Calculated properties

HfO2 in Pca2_1, No. 29, Ti_Hf-v_O associate, charge -1, spin 1/2, on the O site with 4 Hf at a mean 2.18 Å, about C1 symmetry, nucleus: Hf with 6 O at 2.04 to 2.21 Å, 3.35 Å from the atom with the most spin by PBEsol on HSE06 geometries (remark: hardly checked against measurements for such a metal; the electron may be partly the host's own; the isotropic part lacks core polarization) => A_iso(¹⁷⁷Hf) 2.91 MHz, ¹⁷⁷Hf dipolar HFC A_dip (A∥ = A_iso + 2A_dip) 1.52 MHz